DFT results

r2SCAN+rVV10//rev-vdW-DF2 run on Ru(Me-amd)(CO) adsorbed on Ru(10-15) precovered with 11.8 O per nm², 1.35 nm² cell, Me-amd: N,N'-dimethylacetamidinate (remark: the same calculation in rev-vdW-DF2 missed its lab check on clean surfaces; the search may have missed a lower arrangement of the layer; it binds differently on the clean surface) finished: adsorption energy relative to that on the clean surface (positive = destabilized) = 2.68 eV